Simulation summary

compound & system & functional & remark & ¹¹⁵In quadrupolar coupling constant C_Q [MHz] & EFG tensor asymmetry \\
\hline
amorphous indium-zinc oxide (5:1 In:Zn) & In atom (bonded to 4 O; 3.74 Å from the defect) at an O vacancy holding one H (charge -1; as H on metal; the missing O was bonded to 3 In; nearest metals In at 1.9 Å, In at 2.0 Å, In at 3.4 Å, In at 3.5 Å and Zn at 3.5 Å) & r2SCAN meta-GGA & such values missed their lab check, which had only other elements; a learned potential made the glass; it may ionize in a larger cell; metals trap two of the electrons, and in HSE06 such forms are almost never as stable as charge +1 & 300 & 0.52 \\
amorphous In-Ga oxide (In:Ga = 2:1) & In atom (bonded to 6 O; 3.43 Å from the defect) at interstitial H (charge -1; as a hydroxyl; nearest metals In at 2.6 Å, In at 2.6 Å, In at 2.8 Å, In at 2.9 Å and In at 3.3 Å) & r2SCAN meta-GGA & such values missed their lab check, which had only other elements; a learned potential made the glass; metals trap two of the electrons, and in HSE06 such forms are almost never as stable as charge +1 & 282 & 0.80 \\